Within harmonic transition-state theory on rev-vdW-DF2, the reaction Ru(EtCp)(dmpd)* + O* → Ru(cyclo[C(CHCH3)CHCHCHCH])(dmpd)* + OH* on Ru(0001) precovered with 7.5 O per nm² (1.59 nm² cell, dmpd: 2,4-dimethylpentadienyl) (remark: this method missed its lab check on clean surfaces' barriers; the barrier may be too high, as the path starts above the reactants' lowest state; may be too fast, as any rise to the separated fragments isn't counted) is found to have a log10 of the site-normalized forward rate constant in s⁻¹ at unit coverages, 200 °C of -0.8, a log10 of the site-normalized forward rate constant in s⁻¹ at unit coverages, 300 °C of 1.8 and a log10 of the site-normalized forward rate constant in s⁻¹ at unit coverages, 400 °C of 3.6.
the bond scission of adsorbed CCO that gives C2* and O* on molybdenum (321) was studied in harmonic transition-state theory on r²SCAN+rVV10//rev-vdW-DF2 (remark: the same calculation in rev-vdW-DF2 missed its lab check on barriers), where its decadic logarithm of the forward rate coefficient in s⁻¹ at 200 °C equals 10.0, its decadic logarithm of the forward rate coefficient in s⁻¹ at 300 °C equals 10.5, its decadic logarithm of the forward rate coefficient in s⁻¹ at 400 °C equals 10.9 and its log10(k_rev/s⁻¹) at 300 °C, per site at unit coverages equals -5.4.